{"formula": "Cu₂Ga₂S₃Se", "sg": "#5", "xc": "GGA-PBEsol", "formation energy [eV/atom]": -0.57}